compound, system, theory, density of states within about 0.2 eV of the Fermi energy [states/eV per atom]
molybdenum manganese arsenide (MoMnAs), "thin film exposing the (110) face, thickness ≈ 8 Å, indices referred to the ordered cell, Fe substituted for the outermost Mn", r²SCAN, 0.470